Calculated properties

At the HSE06 level, the (11-20) surface of SrNiTeO6 (space group P312) (7.5 Å film) shows an average distance from each atom to its closest neighbor of 1.884 Å, a geometric slab thickness excluding atomic radii of 7.145 Å and a min. internuclear distance of 1.692 Å. At the r2SCAN level, the (110) face of NbW2Mo (space group F-43m) (4.5-Å-thick slab) shows an average distance from each atom to its closest neighbor of 2.601 Å, a geometric slab thickness excluding atomic radii of 2.388 Å and a min. internuclear distance of 2.569 Å. According to r2SCAN, the (010) face of nickel tungsten oxide (space group P21/c) (7.0-Å-thick slab) has an average distance from each atom to its closest neighbor of 1.863 Å, a geometric slab thickness excluding atomic radii of 6.810 Å and a min. internuclear distance of 1.774 Å. At the r2SCAN level, the (110) face of Ru2RhAl3 (space group P4/mmm) (6.3-Å-thick slab) shows an average distance from each atom to its closest neighbor of 2.548 Å, a geometric slab thickness excluding atomic radii of 4.194 Å and a min. internuclear distance of 2.534 Å. According to HSE06, the (100) face of Rb2CaCl2I2 (space group I4/mmm) (10.6-Å-thick slab) has an average distance from each atom to its closest neighbor of 3.039 Å, a geometric slab thickness excluding atomic radii of 8.328 Å and a min. internuclear distance of 2.660 Å. According to PBEsol, the (001) face of VCoAs (space group Pnma) (6.8-Å-thick slab) has an average distance from each atom to its closest neighbor of 2.340 Å, a geometric slab thickness excluding atomic radii of 5.704 Å and a min. internuclear distance of 2.251 Å. According to r2SCAN, the (110) face of NiBiTe (space group Pmn21) (12.7-Å-thick slab) has an average distance from each atom to its closest neighbor of 2.570 Å, a geometric slab thickness excluding atomic radii of 11.00 Å and a min. internuclear distance of 2.494 Å. According to PBEsol, the (100) face of PtNi2Cu5 (space group I4/mmm) (7.2-Å-thick slab) has an average distance from each atom to its closest neighbor of 2.444 Å, a geometric slab thickness excluding atomic radii of 5.605 Å and a min. internuclear distance of 2.385 Å. At the r2SCAN level, the (10-10) face of MgScGa (space group P63/mmc) (12.3-Å-thick slab) shows an average distance from each atom to its closest neighbor of 2.804 Å, a geometric slab thickness excluding atomic radii of 11.08 Å and a min. internuclear distance of 2.746 Å. At the PBEsol level, a (010) thin film of TiPd (roughly 11 angstroms thick, using the ordered phase's crystallographic axes, outermost palladium atoms replaced by platinum) shows an average distance from each atom to its closest neighbor of 2.638 Å, a distance between the outermost atomic planes of 9.105 Å and a nearest-neighbor distance between a substituted site and the rest of the film of 2.577 Å. According to r2SCAN, the (100) face of MgHg4STe4 (space group Imm2) (9.1-Å-thick slab) has an average distance from each atom to its closest neighbor of 2.682 Å, a geometric slab thickness excluding atomic radii of 8.252 Å and a min. internuclear distance of 2.394 Å. According to r2SCAN, the (100) surface of layered perovskite Sr2RuO4 (space group I4/mmm) (3.8 Å film) has an average distance from each atom to its closest neighbor of 2.106 Å, a geometric slab thickness excluding atomic radii of 2.560 Å and a min. internuclear distance of 1.930 Å. At the r2SCAN level, the (001) face of Mn5Ga6 (space group Immm) (17.7-Å-thick slab) shows an average distance from each atom to its closest neighbor of 2.598 Å, a geometric slab thickness excluding atomic radii of 17.11 Å and a min. internuclear distance of 2.554 Å. According to r2SCAN, the (010) face of dicopper tin trisulfide (space group Imm2) (5.7-Å-thick slab) has an average distance from each atom to its closest neighbor of 2.260 Å, a geometric slab thickness excluding atomic radii of 4.169 Å and a min. internuclear distance of 2.231 Å. According to r2SCAN, the (11-20) face of TiCoSi4 (space group R-3m) (9.0-Å-thick slab) has an average distance from each atom to its closest neighbor of 2.298 Å, a geometric slab thickness excluding atomic radii of 7.245 Å and a min. internuclear distance of 2.223 Å. At the r2SCAN level, the (010) surface of Ca3Pd4Sn2 (space group C2/m) (6.8 Å film) shows an average distance from each atom to its closest neighbor of 2.748 Å, a geometric slab thickness excluding atomic radii of 4.528 Å and a min. internuclear distance of 2.617 Å. At the r2SCAN level, the (11-20) face of VW2CN2 (space group P-6m2) (8.5-Å-thick slab) shows an average distance from each atom to its closest neighbor of 2.059 Å, a geometric slab thickness excluding atomic radii of 7.048 Å and a min. internuclear distance of 1.925 Å. At the PBEsol level, a (001) thin film of Ti4CSb2 (roughly 14 angstroms thick, using the ordered phase's crystallographic axes, outermost titanium atoms replaced by hafnium) shows an average distance from each atom to its closest neighbor of 2.311 Å, a distance between the outermost atomic planes of 11.66 Å and a nearest-neighbor distance between a substituted site and the rest of the film of 2.116 Å. According to PBEsol, the (110) face of Heusler DyAg2In (4.9-Å-thick slab) has an average distance from each atom to its closest neighbor of 2.894 Å, a geometric slab thickness excluding atomic radii of 2.599 Å and a min. internuclear distance of 2.874 Å. At the PBEsol level, the (110) surface of Sb2OS2 (space group Cmc21) (14.8 Å film) shows an average distance from each atom to its closest neighbor of 2.200 Å, a geometric slab thickness excluding atomic radii of 15.98 Å and a min. internuclear distance of 1.953 Å. At the PBEsol level, the (010) surface of Ru2AgCu3 (space group Amm2) (3.8 Å film) shows an average distance from each atom to its closest neighbor of 2.399 Å, a geometric slab thickness excluding atomic radii of 2.891 Å and a min. internuclear distance of 2.131 Å. According to r2SCAN, the (100) face of BaAu2InSn (space group I-4m2) (9.3-Å-thick slab) has an average distance from each atom to its closest neighbor of 2.912 Å, a geometric slab thickness excluding atomic radii of 7.404 Å and a min. internuclear distance of 2.745 Å. According to PBEsol, a (100) thin film of SrIn2Bi (roughly 10 angstroms thick, using the ordered phase's crystallographic axes, outermost indium atoms replaced by thallium) has an average distance from each atom to its closest neighbor of 3.162 Å, a distance between the outermost atomic planes of 7.875 Å and a nearest-neighbor distance between a substituted site and the rest of the film of 3.271 Å. At the r2SCAN level, the (100) face of V8N (space group P42/mnm) (4.3-Å-thick slab) shows an average distance from each atom to its closest neighbor of 2.152 Å, a geometric slab thickness excluding atomic radii of 2.786 Å and a min. internuclear distance of 1.943 Å.